DFT results

crystal  case  functional  nearest Ni neighbor distance of the Al solute [angstrom]  nearest Si neighbor distance of the Al solute [angstrom]  Bader charge of solute Al [e]  atomic volume of the Al solute (Voronoi) [Å³]
Al occupying a Si site at the coincidence-site-lattice Σ5 (310)[001] symmetric tilt boundary in fluorite NiSi2  most stable site, one solute atom per 0.92 nm²  DFT-r2SCAN  2.45  2.64  2.03  16.5